{"formula": "ZrSi", "sg": "Fm3̄m", "case": "using the ZrAs cell parameters", "xc": "DFT (LDA)", "density of states within about 0.2 eV of the Fermi level [states/eV per atom]": 0.251, "mean Fermi velocity [10⁵ m/s]": 4.458, "shear modulus (Hill average) [GPa]": 47.96, "Young's modulus (Hill average) [GPa]": 125.9, "elastic constant C11 [GPa]": 268.6, "elastic constant C12 [GPa]": 33.10}
{"formula": "TaMoSe₃Te", "case": "two-dimensional structure, ε_biax = +2% in plane", "xc": "DFT-PBEsol", "density of states within about 0.2 eV of the Fermi level [states/eV per atom]": 0.566, "energy relative to the unstrained cell [meV/atom]": 8.859, "mean in-plane stress, positive in tension [N/m]": 2.210}
{"formula": "LiBe2Ge2", "sg": "P4/nmm", "xc": "WC", "remark": "doubtful", "density of states within about 0.2 eV of the Fermi level [states/eV per atom]": 0.197}
{"formula": "AgInTe₂", "sg": "R3m", "case": "-1.6% (112̄0) biaxial strain", "xc": "DFT-PBEsol", "density of states within about 0.2 eV of the Fermi level [states/eV per atom]": 0.460, "mean Fermi velocity [10⁵ m/s]": 6.233, "energy relative to the unstrained cell [meV/atom]": 1.952, "mean in-plane stress, positive in tension [GPa]": -0.856}
{"formula": "CaTiN₂", "sg": "P6̄m2", "xc": "DFT (LDA)", "remark": "doubtful", "density of states within about 0.2 eV of the Fermi level [states/eV per atom]": 0.060}
{"formula": "AgIn", "sg": "P4/mmm", "case": "+3% biaxial strain in the (110) plane, other dimensions held", "xc": "DFT (LDA)", "density of states within about 0.2 eV of the Fermi level [states/eV per atom]": 0.338, "mean Fermi velocity [10⁵ m/s]": 12.48, "energy relative to the unstrained cell [meV/atom]": 18.22, "mean in-plane stress, positive in tension [GPa]": 4.602}
{"formula": "Ga₃NPAs", "sg": "P3m1", "xc": "DFT-PBE", "density of states within about 0.2 eV of the Fermi level [states/eV per atom]": 0.095}
{"formula": "AgAlTe₂", "sg": "Amm2", "case": "under 2 GPa pressure", "xc": "PBE+D3(BJ)", "density of states within about 0.2 eV of the Fermi level [states/eV per atom]": 0.242, "mean Fermi velocity [10⁵ m/s]": 8.896}